trigonal WTaCN [P31m, no. 157] was studied in PET-OMAD-S (machine-learned potential), where its softest optical mode frequency at q = 0 (negative if unstable) equals 151.9 cm⁻¹.
trigonal Ga<sub>4</sub>SeS<sub>3</sub> [P3m1, no. 156] (ε<sub>biax</sub> = +1.5% in the (0001) plane) was studied in PBE+D3(BJ), where its softest optical mode frequency at q = 0 (negative if unstable) equals 20.35 cm⁻¹.
hcp copper was studied in PET-OMat-S (machine-learned potential) (remark: without LO-TO splitting), where its highest-frequency Γ mode without LO–TO splitting equals 245 cm⁻¹.
Al3As2Sb [P3m1] (-1% biaxial strain in the (0001) plane) was studied in r2SCAN+D3(BJ), where its hole conductivity effective mass (directional harmonic mean) equals 0.300 m_0, its E(ε) − E(0) equals 2.521 meV/atom and its direction-averaged in-plane stress σ<sub>ip</sub> (positive for tension) equals -1.627 GPa.
orthorhombic Ta<sub>2</sub>NbSi<sub>6</sub> (tantalum niobium silicide) [C222, no. 21] (+4.5% [100]/[001] shear strain) was studied in DFT (PBE), where its near-Fermi-level density of states (DOS, window half-width ≈ 0.2 eV) equals 0.375 states/eV per atom, its E(ε) − E(0) equals 12.88 meV/atom and its τ<sub>shear</sub> equals 6.142 GPa.
Within PBE+U, monoclinic NiSrPO<sub>5</sub> [C2, no. 5] is found to have a calculated k-mesh bandgap (can be wider than the actual bandgap, values under 0.1 eV given as 0) of 1.25 eV.
Within rigid-ion Morse (force field), MgCoGeO4 [Imma] is found to have a volume per atom of 10 Å³/atom.
Within DFT (PBE), AlB2-type titanium diboride (+3.38% [0001]/[1-100] shear strain) is found to have a mean nearest-neighbour (NN) spacing of 1.947 Å, a shortest Ti–neighbor distance in the first coordination shell of 2.340 Å and a longest Ti–X distance (X = first-shell neighbor) of 2.420 Å.